Simulation summary

With rev-vdW-DF2//r²SCAN+rVV10, we obtain for the reaction [C4H6O2]H* + RuO4 → [C4H6O2]ORuO2(OH)* at a full inhibitor layer of butanoic acid (bound by nPrCOOH → C4H7O2* + ½ H2; 6.1 per nm²) on clean Cu(111) surface (1.48 nm² cell) (remark: not checked against measurements) a ΔE, separated reactants → adsorbed products of -1.20 eV.
With optB88-vdW//rev-vdW-DF2, we obtain for the surface reaction BH_ad → B_ad + H_ad on Rh(111) in the presence of 13.9 preadsorbed F per nm² (1.01 nm² cell) (remark: not checked against measurements; an adsorbed state may be short-lived; an adsorbed atom has sunk below the surface) a Δ_rE for separately adsorbed species of 1.63 eV.
Calculations on the reaction SiH2I* → SiH2* + I* on Mo(321) with rev-vdW-DF2 (remark: not checked against measurements) yield a Δ_rE for separately adsorbed species of -2.02 eV.
With rev-vdW-DF2//r²SCAN+rVV10, we obtain for the ligand transfer F* + Al(CH3)3 → CH3* + AlF(CH3)2, which hands CH3 to the added Zr atom (originally bonded to 6 F) on β-ZrF4(100) with one extra ZrF4 unit (1.54 nm² cell) (remark: not checked against measurements; the product has a lower form) an overall reaction energy, separated reactants to separated products of 0.81 eV and a product desorption energy of 2.15 eV.
Calculations on the dissociation step *B2 → 2 *B on the (111) facet of Al3Sc terminated by both Al and Sc with rev-vdW-DF2 (remark: not checked against measurements; the surface itself rearranges; an adsorbed atom has sunk below the surface) yield a Δ_rE for separately adsorbed species of 0.92 eV.
Calculations on the elementary step RuO(C6H6)* + * → RuO* + C6H6* on Ru(10-11) with optB88-vdW//rev-vdW-DF2 (remark: this method puts whole depositions too far uphill) yield a Δ_rE for separately adsorbed species of -0.26 eV.
Calculations on the reaction Ti(CH3NCH2)(N(CH3)2)2(Cp)* → Ti(N(CH3)2)2(Cp)* + CH3NCH2* on N/Ti-terminated TiN(100) with r²SCAN+rVV10//rev-vdW-DF2 (remark: this method puts whole depositions too far uphill) yield a Δ_rE for separately adsorbed species of -0.07 eV.
Calculations on cyclo[CH(SiI3)CHCHCHCH]* to cyclo[CH(SiI2)CHCHCHCH]* + I* over Si-terminated C54-TiSi2(111) with r²SCAN+rVV10//rev-vdW-DF2 (remark: not checked against measurements) yield a Δ_rE for separately adsorbed species of -0.90 eV.
With optB88-vdW//r²SCAN+rVV10, we obtain for the reaction O-H* + MoOCl4 → O-MoOCl3* + HCl on amorphous SiO2 surface with an OH density of 4.1 nm⁻² (1.45 nm² cell) (remark: not checked against measurements; one patch of a glass that a learned potential made; the slab has a lower form) a ΔE, separated reactants → adsorbed products of -0.47 eV, an overall reaction energy, separated reactants to separated products of -0.03 eV, a ΔE_r for non-interacting reactants going to non-interacting products, with the surface annealed of -0.50 eV and a desorption energy of the gaseous by-product of 0.44 eV.
Calculations on the reaction BH3(g) → BH2* + H* (dissociative adsorption) at the two atoms of one dimer (bare Ge and bare Ge) on clean Ge(001)-(2×1) (2.56 nm² cell) with HSE06-D3(BJ)//r²SCAN+rVV10 (remark: not checked against measurements; other bonds change too) yield an E(product) − E(separated reactants) of -1.48 eV.
With RPBE//rev-vdW-DF2, we obtain for SiH3Cl* dissociation to SiH3* + Cl* on the CoSi2(110) surface exposing both Co and Si (remark: not checked against measurements) a Δ_rE for separately adsorbed species of -0.76 eV.
With r²SCAN+rVV10//rev-vdW-DF2, we obtain for CH3C(CH)CH2(a) → CH3C(CH)CH(a) + H(a) on the Si-terminated (110) face of Mo3Si (remark: not checked against measurements) a Δ_rE for separately adsorbed species of 0.06 eV.
Calculations on the reaction Ir(hfac)(CO)2* → Ir(CO)2* + hfac* on Ir(211) (hfac: hexafluoroacetylacetonate) with optB88-vdW//rev-vdW-DF2 (remark: this method puts whole depositions too far uphill) yield a Δ_rE for separately adsorbed species of -0.74 eV.
With r²SCAN+rVV10//rev-vdW-DF2, we obtain for the reaction Ta(NH3)Br4* → Ta(HBr)(NH2)Br3* on N-terminated ε-TaN(10-11) (remark: this method puts whole depositions too far uphill) a Δ_rE for separately adsorbed species of 1.45 eV.
With RPBE//rev-vdW-DF2, we obtain for the reaction SiCl2CH3* → CH3* + SiCl2* on Si-terminated NbSi2(10-12) (remark: not checked against measurements) a Δ_rE for separately adsorbed species of -0.04 eV.
With r²SCAN+rVV10, we obtain for the ligand transfer F* + HI → I* + HF, which hands I to a top Ga atom (originally bonded to 3 F and 2 O) on fluorinated β-Ga2O3(010), θ(F) = 11.6 nm⁻² (1.37 nm² cell) (remark: not checked against measurements; the ligand ends on another atom; the surface is metastable, as it has a lower form) an overall reaction energy, separated reactants to separated products of -0.55 eV and a product desorption energy of 0.79 eV.